When tetragonal Mg4AsSe2Cl (space group I4/mmm) is calculated with r2SCAN meta-GGA, the ΔHf is -1.32 eV per atom.
When tetragonal CdZn2SeTe2 (space group I-4m2) is calculated with Stillinger-Weber (force field) (remark: without LO-TO splitting), the maximum zone-center phonon frequency (no LO-TO splitting) is 302 cm⁻¹.